Relaxed structures from a DFT study of these cases:
- an O vacancy with 2 N in place of 2 O beside it near the interface of amorphous La2O3 on amorphous SiO2
- an O vacancy near the interface of amorphous La2O3 on amorphous SiO2

They can include metastable forms and reference structures, such as a clean host or a free molecule. Learned potentials proposed many of the starting structures, and made any amorphous part.

A periodic cell (La36N2O121Si35, charge +4, net moment 2 μB), relaxed in r2SCAN:
194
Lattice="11 0 0 0 11 0 0 0 26.0342" pbc="T T T"
Si 1.452 3.871 0.06
O 5.923 8.167 0.24
O 4.758 5.832 0.282
La 1.41 0.817 0.414
O 0.902 8.185 0.387
O 7.465 0.005 0.46
La 10.425 6.285 0.521
La 8.648 2.977 0.666
O 10.011 0.468 0.802
O 2.842 3.328 0.76
O 0.169 3.485 0.994
O 3.133 10.452 1.019
O 6.026 3.285 1.384
La 2.828 7.046 1.377
O 8.807 5.1 1.934
La 7.382 9.185 2.236
O 5.525 10.65 2.356
O 0.782 6.084 2.465
La 6.492 5.443 2.582
O 1.432 0.985 2.88
O 8.765 2.259 2.859
La 3.486 3.709 3.059
O 4.119 5.922 3.091
O 9.58 8.768 3.189
La 10.193 0.235 3.323
O 2.656 8.347 3.311
La 3.358 10.591 3.35
La 6.543 1.606 3.454
La 10.52 4.105 3.51
O 6.612 7.611 3.76
O 5.87 3.942 4.146
La 0.462 7.689 4.092
O 7.965 10.687 4.212
O 3.935 1.844 4.362
O 1.806 3.942 4.678
O 10.52 2.15 5.032
La 4.297 7.463 4.996
O 10.26 5.779 5.187
O 0.561 10.315 5.277
La 1.745 1.725 5.426
La 8.058 8.538 5.534
O 6.657 1.635 5.841
O 3.755 9.955 5.811
O 1.962 7.436 6.046
La 8.78 1.229 6.336
La 5.226 3.405 6.317
O 5.967 8.251 6.526
La 1.983 5.203 6.758
O 4.285 5.704 6.753
La 1.81 9.53 6.992
La 9.355 5.199 7.23
O 8.098 10.238 7.246
O 2.646 2.847 7.37
O 6.967 4.582 7.481
La 5.509 10.432 7.454
O 8.476 7.321 7.647
O 9.346 2.855 8.028
La 6.181 6.68 8.272
O 5.524 1.85 8.439
O 0.344 5.532 8.417
O 3.35 10.535 8.724
O 0.167 10.499 8.865
La 8.989 9.225 9.207
La 3.442 1.882 9.33
La 7.296 3.077 9.356
O 6.478 8.867 9.356
La 10.763 1.817 9.634
O 7.503 5.374 10.277
O 8.689 1.397 10.365
La 1.738 9.733 10.529
La 0.574 5.883 10.623
N 2.821 7.095 10.627
O 10.754 8.196 10.714
N 3.913 7.646 10.845
O 1.882 0.999 10.899
O 0.612 3.574 10.881
O 3.786 3.462 11.27
O 8.31 9.713 11.521
La 6.115 8.888 11.563
O 6.441 2.805 11.663
O 5.549 0.016 12.323
Si 5.034 3.279 12.287
La 7.735 5.175 12.443
La 8.063 0.982 12.46
La 1.714 2.59 12.598
O 10.739 1.383 12.905
O 10.214 6.121 12.887
La 9.888 8.62 12.882
O 1.335 9.463 12.918
O 5.344 4.718 13.007
La 3.693 6.278 13.028
O 1.595 5.083 13.223
O 8.719 3.257 13.307
O 7.697 7.533 13.25
O 4.442 2.186 13.398
Si 4.809 0.599 13.632
O 5.276 7.722 13.877
O 3.383 10.893 13.939
Si 0.256 5.577 14.01
O 9.415 10.577 14.143
Si 1.992 10.092 14.249
Si 10.504 0.733 14.38
Si 6.741 7.733 14.569
O 5.932 0.516 14.814
Si 9.291 3.383 14.809
O 0.961 0.177 14.929
O 10.586 4.386 14.874
O 0.696 6.826 15.011
O 2.364 8.841 15.23
O 9.834 1.932 15.312
O 7.049 9.158 15.274
O 3.252 6.316 15.49
O 8.033 4.055 15.624
O 7.13 6.54 15.611
Si 1.998 7.39 15.819
Si 6.496 10.511 15.976
O 5.42 4.731 16.189
Si 7.02 5.1 16.359
Si 4.021 5.379 16.664
O 7.665 0.246 16.808
O 5.239 10.158 16.922
O 2.906 4.276 17.012
O 1.917 7.467 17.418
O 0.829 2.828 17.788
O 7.45 5.114 17.922
O 4.281 6.41 17.875
Si 8.156 1.075 18.11
O 9.762 1.276 18.144
O 7.426 2.523 18.166
Si 2.238 3.46 18.245
Si 3.169 7.445 18.48
Si 5.09 9.84 18.5
O 3.315 2.325 18.63
O 3.818 8.882 18.688
Si 10.607 2.493 18.805
O 9.598 3.769 18.941
Si 7.979 3.889 18.86
O 6.487 9.138 18.989
O 4.786 0.209 19.31
O 7.779 0.322 19.483
O 1.855 4.432 19.493
Si 3.692 1.28 19.804
O 2.653 6.893 19.876
Si 7.552 9.827 20.012
O 2.354 0.517 20.293
O 0.233 2.118 20.26
O 9.006 9.137 20.254
O 7.388 4.047 20.357
Si 2.413 5.473 20.591
O 4.324 2.164 21.017
Si 1.015 0.967 21.099
O 3.825 4.844 21.08
O 10.991 10.736 21.203
O 0.31 8.142 21.269
Si 10.221 9.336 21.335
O 6.719 9.892 21.392
O 1.444 5.851 21.846
Si 4.321 3.535 21.859
Si 7.345 3.815 21.941
Si 1.31 7.415 22.316
O 2.852 8.001 22.34
O 7.984 2.382 22.397
O 1.548 1.514 22.537
O 5.792 3.813 22.466
O 8.05 5.056 22.699
O 9.52 9.323 22.791
Si 6.305 9.953 22.906
O 3.38 3.366 23.182
O 4.757 9.598 23.255
O 6.475 0.441 23.525
Si 3.857 8.263 23.554
Si 2.408 2.156 23.742
Si 7.614 1.598 23.772
O 0.785 7.707 23.831
O 7.164 8.899 23.783
O 4.876 7.074 23.955
Si 8.75 8.642 23.998
Si 8.299 5.588 24.194
O 9.014 7.063 24.177
O 8.917 0.875 24.456
O 3.39 1.301 24.713
O 7.004 2.618 24.845
O 1.32 2.879 24.753
O 0.97 10.298 24.762
O 3.019 8.572 24.926
O 6.887 5.827 25.011
Si 1.326 8.782 24.983
O 9.257 4.694 25.091
La 4.962 3.6 25.441
Si 5.641 6.838 25.394
O 9.17 9.318 25.42
O 1.537 5.438 25.81
Si 8.919 10.903 25.795
La 4.979 10.559 25.94

A periodic cell (La36N2O121Si35, charge -2), relaxed in r2SCAN:
194
Lattice="11 0 0 0 11 0 0 0 26.0342" pbc="T T T"
Si 1.373 3.853 0.095
O 5.59 8.116 0.173
O 0.922 8.22 0.237
O 7.344 10.769 0.431
La 1.24 0.785 0.459
O 9.879 0.397 0.84
La 8.726 3.002 0.88
O 0.129 3.195 0.899
O 2.738 3.313 0.867
La 10.357 6.487 0.95
O 2.966 10.373 0.978
La 2.873 7.254 1.358
O 6.177 3.373 1.55
O 5.351 10.803 2.238
O 8.899 4.914 2.332
La 7.091 9.044 2.395
O 9.338 8.226 2.462
O 1.023 6.319 2.585
O 1.137 0.606 2.837
O 4.167 5.824 2.828
La 6.537 5.409 2.878
O 8.58 2.009 2.959
La 2.635 4.165 3.332
O 3.138 8.477 3.28
La 3.211 10.747 3.369
La 9.966 10.918 3.352
La 6.353 1.59 3.491
O 6.394 7.531 4.023
O 3.632 2.247 4.237
O 7.681 10.389 4.154
La 10.793 7.323 4.37
La 9.448 3.811 4.453
O 6.799 3.97 4.516
O 0.824 4.011 4.84
O 10.311 1.565 5.034
La 4.033 7.281 4.978
O 10.266 9.389 5.268
O 3.6 5.011 5.515
O 9.267 5.987 5.54
La 1.501 1.765 5.627
O 2.604 10.656 5.739
O 6.32 1.448 5.768
O 1.631 7.421 5.952
La 7.604 8.481 6.006
La 5.25 3.465 6.268
La 8.562 0.883 6.433
O 5.34 8.261 6.751
La 1.616 5.228 6.939
La 1.115 9.504 7.041
O 8.791 3.007 7.443
O 7.411 10.299 7.612
O 1.609 2.81 7.669
La 4.921 10.456 7.755
O 10.518 0.209 7.886
La 8.672 5.554 7.904
O 6.284 4.767 8.02
O 8.67 7.84 7.991
O 4.985 1.951 8.307
O 10.881 5.194 8.539
O 2.737 9.956 8.566
N 2.925 5.425 8.938
La 4.925 6.745 9.049
La 10.587 2.669 9.087
La 7.032 2.781 9.258
La 9.208 9.758 9.265
La 3.202 3.015 9.442
O 5.141 9.245 9.769
O 8.839 1.298 10.061
O 8.566 4.354 10.102
La 1.074 5.987 10.424
O 0.052 8.573 10.521
O 1.067 3.602 10.728
La 2.807 9.909 10.825
O 2.588 1.226 10.953
N 6.093 6.522 11.141
O 8.472 9.808 11.507
O 6.462 2.315 11.58
O 4.122 3.734 11.66
La 6.283 8.786 11.73
La 7.985 5.335 12.07
La 8.492 1.1 12.274
O 4.749 10.542 12.428
Si 5.38 3.102 12.482
La 1.941 2.587 12.597
O 10.617 6.229 12.658
La 10.283 8.723 12.673
La 4.339 6.006 12.793
O 10.971 1.418 13.048
O 1.542 9.773 13.076
O 6.052 4.35 13.25
O 1.929 5.055 13.176
O 8.802 3.313 13.288
O 8.193 7.58 13.412
O 4.618 2.043 13.501
Si 4.725 0.429 13.739
Si 0.553 5.599 13.816
O 5.679 7.649 14.023
O 9.491 10.65 14.11
Si 10.593 0.752 14.487
Si 2.054 10.193 14.527
O 3.376 0.147 14.599
O 6.141 0.23 14.572
Si 7.157 7.705 14.647
Si 9.461 3.453 14.734
O 10.77 4.439 14.668
O 0.914 6.787 14.932
O 0.889 0.098 15.26
O 9.966 2.022 15.349
O 3.508 6.312 15.414
O 2.469 8.86 15.379
O 7.395 9.085 15.502
Si 2.209 7.32 15.726
O 8.327 4.054 15.76
O 7.489 6.554 15.758
Si 6.741 10.488 15.886
O 5.681 4.732 16.195
Si 7.28 5.106 16.391
Si 4.261 5.391 16.569
O 7.828 0.422 16.653
O 5.49 10.275 16.904
O 3.158 4.26 16.955
O 2.084 7.278 17.354
O 1 2.852 17.73
O 4.505 6.392 17.824
Si 8.3 1.148 18.004
O 7.612 5.151 18.001
O 9.909 1.312 18.134
O 7.588 2.587 18.202
Si 2.411 3.502 18.167
Si 3.35 7.403 18.367
Si 5.195 9.863 18.423
O 3.916 8.894 18.477
O 3.426 2.343 18.647
Si 10.779 2.53 18.751
O 9.795 3.816 18.912
Si 8.171 3.933 18.9
O 6.516 9.123 19.056
O 4.84 0.189 19.288
O 7.845 0.328 19.309
O 1.987 4.516 19.37
Si 3.779 1.276 19.805
O 2.914 6.914 19.82
Si 7.61 9.9 19.974
O 0.392 2.158 20.216
O 9.062 9.201 20.177
O 2.439 0.506 20.285
O 7.672 4.059 20.433
Si 2.546 5.51 20.51
O 4.421 2.136 21.024
Si 1.112 0.993 21.094
O 3.876 4.792 21.07
O 0.329 8.186 21.122
O 0.048 10.788 21.171
Si 10.259 9.388 21.279
O 6.878 10.144 21.382
O 1.513 5.923 21.699
Si 4.415 3.511 21.877
Si 7.477 3.802 22.009
O 2.848 8.134 22.147
Si 1.343 7.483 22.179
O 5.897 3.85 22.372
O 1.643 1.545 22.518
O 8.03 2.347 22.481
O 9.534 9.345 22.706
O 8.172 4.969 22.861
Si 6.32 10.098 22.863
O 4.755 9.713 22.999
O 3.504 3.329 23.197
Si 3.861 8.399 23.362
O 6.387 0.554 23.558
O 4.892 7.213 23.706
O 0.814 7.762 23.672
O 7.163 9.02 23.719
Si 2.467 2.178 23.777
Si 7.576 1.644 23.889
Si 8.745 8.68 23.924
O 8.965 7.105 24.02
Si 8.274 5.662 24.323
O 8.832 0.826 24.518
O 0.915 10.349 24.63
O 1.376 2.962 24.692
O 3.016 8.704 24.718
O 3.386 1.294 24.761
O 7.007 2.691 24.941
Si 1.312 8.841 24.853
O 6.797 5.953 24.966
Si 5.444 6.84 25.22
O 9.21 9.299 25.332
O 9.147 4.917 25.407
La 4.885 3.539 25.795
Si 8.812 10.81 25.837
O 4.419 5.799 25.886
O 1.34 5.427 25.967
La 4.851 10.528 25.973

A periodic cell (La36N2O121Si35, charge -2), relaxed in r2SCAN:
194
Lattice="11 0 0 0 11 0 0 0 26.0342" pbc="T T T"
Si 1.328 3.893 0.064
La 4.859 10.446 0.071
O 5.666 8.083 0.214
O 0.913 8.2 0.318
La 1.287 0.861 0.48
O 7.365 10.82 0.525
O 9.933 0.41 0.796
La 8.669 2.989 0.777
O 2.69 3.342 0.828
O 0.077 3.282 0.888
La 10.289 6.446 0.928
O 2.968 10.447 1.065
La 2.786 7.019 1.385
O 6.116 3.266 1.513
O 8.751 4.963 2.171
La 7.207 8.954 2.427
O 5.352 10.543 2.391
O 9.469 8.258 2.523
O 0.876 6.084 2.585
O 8.589 2.017 2.815
La 6.455 5.283 2.849
O 1.226 0.88 2.884
O 4.088 5.704 2.853
La 10.017 0.008 3.302
La 2.693 3.803 3.362
O 2.744 8.297 3.351
La 6.344 1.492 3.458
La 3.106 10.646 3.487
O 4.029 2.11 3.963
O 6.377 7.46 3.989
La 9.631 3.866 4.223
La 0.124 7.519 4.264
O 7.836 10.281 4.269
O 6.963 3.945 4.543
O 0.979 3.604 4.917
La 3.99 7.159 4.936
O 10.051 1.615 5.038
O 0.205 9.767 4.952
O 3.607 4.88 5.503
O 9.861 5.807 5.525
O 6.227 1.354 5.78
La 1.147 1.461 5.919
O 2.908 10.671 5.918
O 1.785 7.332 6.039
La 7.389 8.57 6.04
La 5.332 3.479 6.245
La 8.419 1.022 6.523
O 5.214 8.284 6.731
La 1.544 5.094 6.852
La 1.277 9.38 7.108
O 8.715 3.096 7.548
O 7.34 10.29 7.635
O 10.559 0.176 7.69
La 8.777 5.614 7.728
O 8.905 7.949 7.688
La 4.823 10.609 7.658
O 1.473 2.763 7.789
O 6.34 4.928 7.93
O 5.002 2.084 8.301
O 10.881 5.222 8.546
O 2.69 10.218 8.638
N 2.904 5.418 8.9
La 4.879 6.782 9
La 10.517 2.831 9.24
La 9.258 9.789 9.162
La 6.993 3.001 9.309
La 3.153 3.044 9.465
O 5.066 9.267 9.747
O 8.786 1.356 10.016
O 8.626 4.472 10.105
La 1.093 6.073 10.379
O 0.012 8.553 10.419
O 1.07 3.693 10.796
La 2.912 10.015 10.86
O 2.626 1.313 11.065
N 6.092 6.545 11.092
O 8.492 9.836 11.416
O 6.461 2.408 11.603
La 6.303 8.809 11.64
O 4.115 3.801 11.687
La 7.995 5.405 12.078
La 8.44 1.109 12.228
O 4.875 10.64 12.404
Si 5.376 3.18 12.512
La 10.28 8.766 12.599
La 1.937 2.672 12.668
O 10.641 6.3 12.658
La 4.331 6.07 12.786
O 10.945 1.449 12.973
O 1.55 9.768 13.043
O 8.79 3.34 13.239
O 1.954 5.135 13.215
O 6.047 4.434 13.273
O 8.196 7.64 13.378
O 4.635 2.112 13.537
Si 4.765 0.493 13.734
Si 0.557 5.659 13.824
O 5.68 7.711 13.97
O 9.487 10.671 14.056
Si 10.581 0.787 14.416
O 3.392 0.153 14.534
Si 2.054 10.222 14.487
O 6.156 0.304 14.607
O 10.761 4.465 14.621
Si 7.152 7.753 14.608
Si 9.447 3.481 14.685
O 0.895 6.817 14.975
O 0.899 0.165 15.184
O 9.952 2.047 15.294
O 3.509 6.383 15.434
O 2.439 8.91 15.383
O 7.387 9.116 15.483
O 8.312 4.085 15.712
O 7.472 6.58 15.703
Si 2.194 7.371 15.747
Si 6.737 10.511 15.897
O 5.661 4.777 16.194
Si 7.268 5.137 16.352
Si 4.247 5.44 16.579
O 7.834 0.399 16.699
O 5.468 10.283 16.891
O 3.134 4.312 16.953
O 2.076 7.335 17.375
O 0.981 2.902 17.731
O 4.486 6.42 17.854
Si 8.301 1.162 18.027
O 7.612 5.174 17.96
O 9.91 1.339 18.136
O 7.581 2.604 18.168
Si 2.391 3.555 18.168
Si 3.338 7.44 18.395
Si 5.189 9.899 18.42
O 3.917 8.926 18.51
O 3.407 2.393 18.641
Si 10.767 2.565 18.755
O 9.773 3.841 18.918
Si 8.148 3.954 18.871
O 6.524 9.18 19.042
O 4.834 0.241 19.262
O 7.859 0.379 19.364
O 1.967 4.565 19.375
Si 3.763 1.315 19.787
O 2.888 6.959 19.848
Si 7.594 9.94 20.001
O 0.386 2.192 20.217
O 9.035 9.223 20.223
O 2.427 0.535 20.262
O 7.614 4.061 20.393
Si 2.516 5.551 20.53
O 4.395 2.167 21.015
Si 1.103 1.014 21.082
O 3.846 4.826 21.084
O 0.301 8.211 21.193
O 0.038 10.813 21.156
Si 10.24 9.423 21.314
O 6.814 10.149 21.39
O 1.482 5.946 21.725
Si 4.388 3.537 21.875
Si 7.448 3.81 21.974
Si 1.314 7.496 22.244
O 2.825 8.13 22.22
O 8.004 2.351 22.447
O 5.874 3.867 22.364
O 1.634 1.544 22.514
O 9.521 9.428 22.747
O 8.159 4.991 22.791
Si 6.276 10.107 22.881
O 4.72 9.711 23.054
O 3.479 3.341 23.196
Si 3.841 8.392 23.432
O 6.35 0.57 23.558
O 0.797 7.769 23.743
O 7.139 9.039 23.727
Si 2.441 2.189 23.777
O 4.881 7.209 23.76
Si 7.546 1.653 23.858
Si 8.721 8.707 23.929
O 8.957 7.132 23.958
Si 8.292 5.673 24.255
O 8.783 0.834 24.527
O 1.333 2.978 24.673
O 0.93 10.344 24.708
O 3.359 1.323 24.778
O 3.015 8.681 24.806
O 6.981 2.727 24.883
O 6.833 5.952 24.941
Si 1.307 8.834 24.94
O 9.195 4.908 25.296
Si 5.484 6.819 25.251
O 9.155 9.297 25.362
La 4.846 3.482 25.748
O 1.335 5.466 25.903
O 4.484 5.763 25.934
Si 8.808 10.828 25.857

A periodic cell (La36N2O121Si35, charge -1, net moment 1 μB), relaxed in r2SCAN:
194
Lattice="11 0 0 0 11 0 0 0 26.0342" pbc="T T T"
Si 1.336 3.897 0.078
La 4.875 10.452 0.051
O 5.687 8.092 0.229
O 0.917 8.206 0.315
La 1.304 0.859 0.473
O 7.378 10.837 0.538
O 9.944 0.427 0.797
La 8.678 2.994 0.767
O 2.705 3.356 0.837
O 0.088 3.29 0.913
La 10.296 6.456 0.909
O 2.988 10.443 1.064
La 2.784 7.038 1.377
O 6.107 3.282 1.525
O 8.756 4.988 2.164
La 7.227 8.978 2.432
O 5.368 10.563 2.398
O 9.494 8.303 2.549
O 0.872 6.092 2.586
O 8.595 2.033 2.822
La 6.466 5.303 2.843
O 1.25 0.883 2.905
O 4.099 5.746 2.881
La 10.029 0.033 3.293
La 2.72 3.841 3.344
La 6.349 1.518 3.442
O 2.696 8.31 3.363
La 3.135 10.646 3.47
O 4.04 2.165 4.018
O 6.396 7.488 4.004
La 9.677 3.903 4.183
La 0.164 7.561 4.246
O 7.858 10.311 4.294
O 6.978 3.97 4.55
O 1.015 3.641 4.903
La 4.001 7.194 4.936
O 10.091 1.664 5.029
O 0.2 9.815 4.999
O 3.619 4.938 5.553
O 9.941 5.809 5.55
O 6.218 1.354 5.782
La 1.197 1.492 5.855
O 2.963 10.642 5.904
La 7.41 8.581 6.048
O 1.802 7.371 6.071
La 5.333 3.479 6.223
La 8.421 1.029 6.466
La 1.532 5.128 6.832
O 5.246 8.28 6.76
La 1.296 9.432 7.099
O 8.696 3.08 7.569
O 7.364 10.318 7.648
La 4.826 10.632 7.648
O 10.563 0.281 7.733
O 1.53 2.787 7.74
La 8.784 5.6 7.716
O 8.874 7.938 7.747
O 6.335 4.964 7.928
O 5.011 2.101 8.309
O 10.88 5.176 8.548
O 2.687 10.342 8.624
La 4.92 6.759 8.936
N 2.896 5.485 8.997
La 10.545 2.735 9.152
La 9.281 9.828 9.156
La 7.006 3.003 9.314
La 3.156 3.033 9.458
O 4.977 9.202 9.771
O 8.802 1.364 10.045
O 8.571 4.544 10.109
La 1.048 6.001 10.383
O 0.107 8.64 10.434
O 1.044 3.639 10.759
La 2.822 10.026 10.84
O 2.608 1.296 11.051
N 6.009 6.558 11.123
O 8.477 9.815 11.383
O 6.454 2.392 11.611
La 6.292 8.839 11.643
O 4.097 3.772 11.68
La 7.969 5.4 12.099
La 8.447 1.114 12.243
O 4.793 10.584 12.413
Si 5.351 3.148 12.513
La 10.27 8.77 12.598
La 1.91 2.665 12.657
O 10.58 6.295 12.667
La 4.34 6.054 12.752
O 10.958 1.403 12.982
O 1.915 5.155 13.115
O 1.554 9.71 13.058
O 8.793 3.339 13.23
O 6 4.412 13.283
O 8.158 7.66 13.346
O 4.604 2.074 13.521
Si 4.726 0.456 13.739
Si 0.538 5.648 13.799
O 5.651 7.729 13.944
O 9.466 10.65 14.043
Si 10.572 0.748 14.426
Si 2.045 10.177 14.506
O 3.359 0.141 14.556
O 6.131 0.265 14.585
O 10.793 4.42 14.591
Si 7.123 7.757 14.592
Si 9.455 3.464 14.68
O 0.905 6.788 14.951
O 0.866 0.092 15.199
O 9.944 2.022 15.28
O 3.511 6.325 15.417
O 2.463 8.861 15.378
O 7.368 9.103 15.486
O 8.331 4.086 15.699
O 7.448 6.555 15.652
Si 2.205 7.323 15.741
Si 6.722 10.504 15.896
O 5.667 4.744 16.188
Si 7.269 5.125 16.341
Si 4.252 5.402 16.583
O 7.821 0.411 16.673
O 5.463 10.287 16.899
O 3.14 4.278 16.957
O 2.081 7.287 17.365
O 0.979 2.881 17.73
O 4.493 6.398 17.843
O 7.621 5.175 17.944
Si 8.288 1.161 18.015
O 9.897 1.333 18.127
O 7.574 2.606 18.163
Si 2.388 3.533 18.177
Si 3.342 7.414 18.388
Si 5.18 9.884 18.426
O 3.91 8.905 18.486
O 3.402 2.376 18.661
Si 10.76 2.553 18.753
O 9.771 3.835 18.909
Si 8.149 3.954 18.865
O 6.513 9.162 19.049
O 4.819 0.216 19.277
O 7.84 0.364 19.34
O 1.958 4.556 19.37
Si 3.756 1.296 19.806
O 2.896 6.943 19.844
Si 7.588 9.931 19.996
O 0.376 2.184 20.217
O 9.034 9.224 20.224
O 2.417 0.524 20.283
O 7.616 4.071 20.389
Si 2.511 5.538 20.527
O 4.395 2.147 21.033
Si 1.093 1.014 21.093
O 3.836 4.806 21.081
O 0.309 8.216 21.191
O 0.025 10.816 21.177
Si 10.238 9.42 21.317
O 6.819 10.15 21.392
O 1.481 5.944 21.722
Si 4.388 3.526 21.877
Si 7.447 3.82 21.97
Si 1.32 7.495 22.24
O 2.837 8.119 22.223
O 8.007 2.363 22.45
O 5.873 3.867 22.363
O 1.625 1.557 22.523
O 8.151 5.002 22.795
O 9.521 9.41 22.752
Si 6.281 10.109 22.881
O 4.726 9.711 23.066
O 3.486 3.34 23.209
Si 3.85 8.387 23.435
O 6.357 0.571 23.562
O 0.803 7.772 23.741
O 7.141 9.044 23.738
Si 2.441 2.192 23.783
O 4.892 7.21 23.778
Si 7.55 1.66 23.856
Si 8.721 8.708 23.941
O 8.953 7.132 24.002
Si 8.288 5.668 24.265
O 8.789 0.847 24.532
O 1.337 2.978 24.692
O 0.938 10.348 24.714
O 3.357 1.323 24.788
O 3.021 8.679 24.809
O 6.984 2.727 24.891
Si 1.313 8.835 24.934
O 6.83 5.934 24.964
O 9.2 4.897 25.298
Si 5.494 6.825 25.268
O 9.16 9.308 25.371
La 4.856 3.502 25.729
O 1.339 5.471 25.916
Si 8.818 10.841 25.858
O 4.487 5.78 25.963

A periodic cell (La36N2O121Si35, charge -1, net moment 1 μB), relaxed in r2SCAN:
194
Lattice="11 0 0 0 11 0 0 0 26.0342" pbc="T T T"
Si 1.382 3.862 0.101
O 5.616 8.126 0.193
O 0.921 8.222 0.243
La 1.263 0.793 0.46
O 7.362 10.801 0.45
O 9.901 0.412 0.843
La 8.733 2.999 0.855
O 0.137 3.222 0.92
O 2.748 3.327 0.877
La 10.367 6.475 0.928
O 2.982 10.373 0.99
La 2.867 7.272 1.355
O 6.172 3.368 1.554
O 5.368 10.782 2.249
O 8.887 4.926 2.314
La 7.131 9.045 2.379
O 9.377 8.244 2.479
O 1.024 6.295 2.581
O 1.167 0.637 2.869
La 6.531 5.403 2.866
O 4.165 5.852 2.862
O 8.6 2.018 2.955
La 2.632 4.19 3.316
O 3.051 8.481 3.303
La 9.991 10.941 3.348
La 3.233 10.743 3.37
La 6.376 1.584 3.461
O 6.407 7.544 4.018
O 7.712 10.398 4.156
O 3.638 2.296 4.267
La 10.826 7.355 4.348
La 9.476 3.837 4.406
O 6.826 3.964 4.518
O 0.849 4.04 4.861
O 10.322 1.597 5.043
La 4.043 7.298 4.963
O 10.286 9.415 5.295
O 9.301 6.014 5.535
La 1.528 1.786 5.601
O 3.621 5.05 5.569
O 6.29 1.415 5.753
O 2.667 10.67 5.757
O 1.643 7.439 5.98
La 7.618 8.481 5.99
La 5.252 3.444 6.235
La 8.542 0.891 6.398
O 5.353 8.264 6.762
La 1.635 5.255 6.94
La 1.137 9.538 7.02
O 8.763 2.993 7.477
O 7.422 10.313 7.615
O 1.661 2.833 7.657
La 4.916 10.474 7.73
O 10.527 0.248 7.9
La 8.682 5.542 7.871
O 6.268 4.806 8.009
O 8.599 7.82 8.028
O 4.998 1.964 8.321
O 10.883 5.168 8.534
O 2.733 10.03 8.57
La 10.611 2.603 9.033
N 2.917 5.512 9.036
La 4.987 6.732 8.963
La 9.216 9.763 9.24
La 7.039 2.803 9.268
La 3.214 3.03 9.447
O 5.088 9.205 9.777
O 8.845 1.318 10.074
O 8.513 4.435 10.117
La 1.01 5.946 10.42
O 0.071 8.568 10.516
O 1.049 3.57 10.705
La 2.786 9.95 10.81
O 2.585 1.226 10.943
N 5.996 6.537 11.159
O 8.462 9.8 11.468
O 6.46 2.331 11.597
O 4.101 3.72 11.671
La 6.292 8.811 11.721
La 7.953 5.336 12.094
La 8.491 1.105 12.275
O 4.727 10.516 12.429
Si 5.357 3.091 12.497
La 1.913 2.594 12.594
O 10.56 6.224 12.677
La 10.265 8.721 12.663
La 4.337 6.004 12.758
O 10.979 1.378 13.038
O 1.893 5.08 13.097
O 1.551 9.712 13.065
O 8.805 3.318 13.274
O 6.001 4.352 13.274
O 8.151 7.605 13.378
O 4.596 2.02 13.498
Si 4.707 0.407 13.744
Si 0.533 5.591 13.804
O 5.649 7.669 13.991
O 9.471 10.63 14.085
Si 10.584 0.717 14.478
Si 2.048 10.148 14.521
O 3.352 0.125 14.591
O 6.126 0.212 14.567
O 10.8 4.393 14.644
Si 7.125 7.711 14.629
Si 9.467 3.436 14.724
O 0.92 6.76 14.921
O 0.866 0.036 15.246
O 9.956 1.994 15.325
O 3.511 6.266 15.404
O 2.489 8.816 15.357
O 7.372 9.074 15.501
O 8.34 4.052 15.743
O 7.464 6.53 15.702
Si 2.219 7.281 15.723
Si 6.727 10.482 15.893
O 5.684 4.705 16.196
Si 7.28 5.094 16.377
Si 4.264 5.36 16.577
O 7.818 0.417 16.652
O 5.475 10.277 16.908
O 3.16 4.234 16.962
O 2.091 7.25 17.346
O 0.996 2.838 17.731
O 4.509 6.375 17.819
Si 8.29 1.145 18.006
O 7.624 5.153 17.98
O 9.9 1.308 18.13
O 7.583 2.589 18.195
Si 2.406 3.486 18.178
Si 3.354 7.385 18.367
Si 5.189 9.854 18.429
O 3.916 8.877 18.47
O 3.42 2.331 18.665
Si 10.773 2.522 18.754
O 9.793 3.811 18.909
Si 8.171 3.935 18.893
O 6.518 9.119 19.05
O 4.831 0.173 19.3
O 7.832 0.328 19.312
O 1.978 4.51 19.37
Si 3.774 1.262 19.821
O 2.915 6.903 19.82
Si 7.608 9.896 19.975
O 0.388 2.153 20.218
O 9.063 9.204 20.181
O 2.433 0.496 20.303
O 7.667 4.07 20.424
Si 2.538 5.502 20.513
O 4.419 2.122 21.04
Si 1.106 0.992 21.104
O 3.864 4.778 21.073
O 0.338 8.195 21.127
O 0.038 10.793 21.192
Si 10.258 9.389 21.284
O 6.871 10.126 21.384
O 1.51 5.924 21.703
Si 4.414 3.504 21.881
Si 7.475 3.815 22.002
Si 1.348 7.485 22.182
O 2.86 8.124 22.16
O 5.896 3.853 22.372
O 1.639 1.553 22.527
O 8.036 2.364 22.481
O 9.533 9.334 22.713
O 8.161 4.99 22.854
Si 6.326 10.093 22.868
O 4.761 9.711 23.027
O 3.513 3.326 23.213
Si 3.867 8.392 23.378
O 6.404 0.552 23.559
O 4.898 7.209 23.734
O 0.818 7.769 23.677
O 7.166 9.018 23.733
Si 2.469 2.178 23.784
Si 7.583 1.654 23.883
Si 8.748 8.681 23.938
O 8.973 7.108 24.062
Si 8.277 5.66 24.324
O 8.843 0.851 24.528
O 0.925 10.356 24.647
O 1.381 2.959 24.709
O 3.019 8.7 24.734
O 3.385 1.293 24.774
O 7.005 2.695 24.939
Si 1.315 8.844 24.857
O 6.807 5.945 24.99
Si 5.461 6.844 25.244
O 9.212 9.316 25.341
O 9.159 4.898 25.392
La 4.89 3.548 25.776
Si 8.827 10.829 25.84
O 4.441 5.811 25.932
O 1.356 5.437 25.961
La 4.866 10.529 25.969
